## β-gallia (C2/m), substitutional Zn on the Ga site (Zn_Ga), charge 0, spin 1/2, on the Ga site with 4 O at a mean 1.84 Å, about Cs symmetry, nucleus: Ga with 6 O at 1.93 to 2.14 Å, 4.7 Å from the atom with the most spin, mean of 2 alike
PBEsol on HSE06 geometries results
quadrupole coupling eQVzz/h of ⁶⁹Ga: 12.2 MHz
net spin on the atom (in its Voronoi cell): 0.000 electrons

## wurtzite GaN (P63mc), Ge on N's site, charge +1, spin 1, about C3v symmetry, nucleus: Ga with 4 N at 1.94 to 1.96 Å, 3.75 Å from the atom with the most spin, mean of 3 alike
PBEsol on HSE06 geometries results
quadrupole coupling eQVzz/h of ⁶⁹Ga: -3.81 MHz
net spin on the atom (in its Voronoi cell): -0.001 electrons